Calculated properties

We ran HSE06 hybrid DFT on rhombohedral scandium chromium oxide (Sc3CrO6) in R-3 and found that its calculated direct band gap is 5.03 eV.
When orthorhombic CaTiO3 (bands: hse06, direction: fastest, kelvin: 300, field: 100, length: 50) is calculated with ensemble Monte Carlo (on r2SCAN's valleys corrected by HSE06) (remark: with imaginary phonons left out, still rising where the simulation ends), the peak electron drift velocity is 0.92 10⁷ cm/s.